First-principles data

- Si: silicon with 1 F and 2 Si added, structure 96b510: PBEsol energy from the start -0.77 eV
- HfO2: monoclinic HfO2 with 1 C and 2 N added, and 2 O removed, structure b0844b: PBEsol energy from the start 4.02 eV